DFT results

tetragonal BaSrTi₂O₆ (100) [perovskite (110)]/cubic SiGe (110) heterointerface / r2SCAN+rVV10 with HSE06 band edges / valence band offset ΔEv (positive if lower in SiGe): -3.15 eV / conduction band offset ΔEc (positive if lower in SiGe): -0.85 eV
F-43m SiC(110) on P63/mmc BaAgSb(11-20) / r2SCAN+rVV10 with HSE06 band edges / valence band offset ΔEv (positive if lower in BaAgSb): -1.28 eV / conduction band offset ΔEc (positive if lower in BaAgSb): 0.59 eV
chalcopyrite ZnSnSb₂ (110)/zinc-blende AlSb (110) heterointerface / r2SCAN+rVV10 with dielectric-dependent hybrid r2SCAN band edges (remark: not checked against measurements) / valence band offset ΔEv (positive if lower in AlSb): 0.57 eV / conduction band offset ΔEc (positive if lower in AlSb): -0.78 eV
triclinic HfZrO₄ (101) [baddeleyite (-101)]/trigonal Ag₂BaS₂ (101̄1) heterointerface / r2SCAN+rVV10 with HSE06 band edges / valence band offset ΔEv (positive if lower in Ag₂BaS₂): -1.73 eV / conduction band offset ΔEc (positive if lower in Ag₂BaS₂): 1.65 eV
R-3m Ba3As2O8(0001) on R-3m YOF(0001) / r2SCAN+rVV10 with HSE06 band edges / valence band offset ΔEv (positive if lower in YOF): 1.67 eV / conduction band offset ΔEc (positive if lower in YOF): 1.28 eV
Fdd2 Ag2O3(010) on Fm-3m LiI(110) / r2SCAN+rVV10 with HSE06 band edges / valence band offset ΔEv (positive if lower in LiI): -0.54 eV / conduction band offset ΔEc (positive if lower in LiI): -3.80 eV
P4/nmm BaHfN2(001) on F-43m InSb(100) / r2SCAN+rVV10 with HSE06 band edges / valence band offset ΔEv (positive if lower in InSb): -0.85 eV / conduction band offset ΔEc (positive if lower in InSb): 1.20 eV
tetragonal Bi₂O₂Se (103)/orthorhombic SiSe₂ (110) heterointerface / r2SCAN+rVV10 with HSE06 band edges / valence band offset ΔEv (positive if lower in SiSe₂): 0.78 eV
P42/mnm MgTa2O6(100) on P213 RuSi(100) / r2SCAN+rVV10 with HSE06 band edges / valence band offset ΔEv (positive if lower in RuSi): -3.19 eV / conduction band offset ΔEc (positive if lower in RuSi): 0.56 eV
I-42d MgGeP2(001) on Fd-3m Si(100), fit 3 / r2SCAN+rVV10 with dielectric-dependent hybrid r2SCAN band edges (remark: this method missed its lab check) / valence band offset ΔEv (positive if lower in Si): -0.35 eV / conduction band offset ΔEc (positive if lower in Si): 0.80 eV
I-42d ZnSnAs2(100) on I-42d ZnGeAs2(100), fit 3 / r2SCAN+rVV10 with dielectric-dependent hybrid r2SCAN band edges (remark: not checked against measurements) / valence band offset ΔEv (positive if lower in ZnGeAs₂): 0.00 eV / conduction band offset ΔEc (positive if lower in ZnGeAs₂): -0.35 eV
6H SiC (0001)B/rhombohedral MoS₂ (0001) heterointerface / r2SCAN+rVV10 with HSE06 band edges / valence band offset ΔEv (positive if lower in MoS₂): -0.25 eV / conduction band offset ΔEc (positive if lower in MoS₂): 1.26 eV